formula  symmetry  case  theory  remark  minimum Cd–C interatomic distance in charge state +1 [angstrom]  cadmium displacement from the lattice site in the +1 charge state [angstrom]
4H-silicon carbide  P63mc  point defect Cd(Si), site 2b, first coordination shell 4 × C, average site–C distance 1.89 Å  r²SCAN  this charge state isn't settled  2.18  0.01